Crystal  Symmetry  Case  Functional  Cleavage energy E<sub>cl</sub> [J/m2]
LaAt<sub>3</sub>  #63  isolated sheet, N = 2 layers  r²SCAN+D3(BJ)  0.25
Hf4ZrSe10  C2/m  sheet, 1 layer  HSE06+D3  0.25
BaV<sub>2</sub>F<sub>12</sub>  #1  isolated sheet, 1 monolayer  PET-MAD-S 1.6+D3(BJ) (machine-learned potential)  0.16
Sn<sub>2</sub>PtS<sub>6</sub>  #12  isolated sheet, N = 2 layers  MACE-MPA-0+D3(BJ) (machine-learned potential)  0.48